{"formula": "B2 TiRu", "sg": "Pm-3m", "case": "(110) surface, 10.8 Å film", "xc": "LDA", "density of electronic states g(E) within roughly 0.2 eV on either side of the Fermi level [states/eV per atom]": 0.697}
{"formula": "Nb2Si3C5", "sg": "Cm", "xc": "LDA", "density of electronic states g(E) within roughly 0.4 eV on either side of the Fermi level [states/eV per atom]": 0.490}